Computed values

Ti₂AlGe₃ (space group Amm2), (001) facet, sites: 1; RPA, on RPBE's structures; C adsorption energy (RPA) 1.78 eV; adsorption energy of CO in the random phase approximation -0.90 eV; E_ads(C) − E_ads(CO) (RPA) 2.68 eV